Calculated properties

Ag3Al4 (space group R3m, No. 160), (11-20) facet, 4.4 Å thick / PBE (remark: doubtful: it includes the strain energy of another functional's geometry) / surface energy γ: 0.99 J/m2
orthorhombic dicalcium germanide, (0 1 0) facet, 4.8 Å thick / PET-OMat-S (machine-learned potential) / surface energy γ: 0.50 J/m2
ordered Hf0.5Zr0.5Si (space group Pmn21, No. 31), (1 0 0) facet, 5.6 Å thick / r2SCAN (remark: doubtful: it includes the strain energy of another functional's geometry) / surface energy γ: 1.88 J/m2
TiNbSi4 (space group F222, No. 22), (1 1 0) facet, 8.3 Å thick / PBEsol / surface energy γ: 2.66 J/m2